CuZn5 (P-62m) by r2SCAN => resistivity times mean free path along worst axis 12.5 ×10⁻¹⁶ Ω m²
Zn2Al (I4/mmm) by r2SCAN => resistivity times mean free path along worst axis 6.52 ×10⁻¹⁶ Ω m²